FeCo5Ga6 [Immm], (001) surface, 6.0 Å film by HISS → calculated bandgap 0.0 eV
CaZnSi [P63/mmc], Cu substituting for Zn, 1 in 8 by DFT-HSE06 → electronic density of states near the Fermi level (within about 0.4 eV) 0.145 states/eV per atom
HfNbTa2O8 [Pmmm] by DFT-r2SCAN (remark: doubtful: the cell and its end members may not have kept one structure) → E_mix (ref. Nb3HfO8 and Ta3HfO8, both Pmmm) -10.69 meV/atom
chalcopyrite MgGeAs2, Ta dopant on a Ge site, substituted fraction x = 1/8 by PBE0 → calculated HOMO-LUMO gap 1.425 eV, total spin moment per cell 1 μ_B, maximum site-projected spin moment 0.589 μ_B
CrThS3 [Pnma], (001) facet, 5.8 Å slab by rVV10+SOC (remark: not the ground state) → workfunction 4.6 eV
CuZrF6 [C2/m] by PBEsol+U → net magnetization 0.1 μB per atom
AlGa3P2As2 [P-4m2], Be dopant on an Al site, substituted fraction x = 1/4 by optB86b-vdW → calculated largest Eg near the Fermi energy 1.230 eV, calculated HOMO-LUMO gap 0.000 eV
Al2In4NP5 [Pm], neutral Al antisite on the P site (site 1 of 5), periodic cell with 24 atoms by DFT (LDA) → calculated HOMO-LUMO gap 0.000 eV